{"compound": "Au6ZnGa", "space_group": "C2/m, No. 12", "system": "neutral missing Au atom (VAu) (next to 12 Au), 32 atoms per supercell, pure elements as reference", "method": "HSE06", "remark": "doubtful: it includes the strain energy of another functional's geometry", "defect formation energy [eV]": 0.33}
{"compound": "TaMo2CN2", "space_group": "P-6m2", "system": "neutral N vacancy, 24-atom cell", "method": "r2SCAN+SOC", "density of electronic states g(E) within roughly 0.4 eV on either side of the Fermi level [states/eV per atom]": 0.343}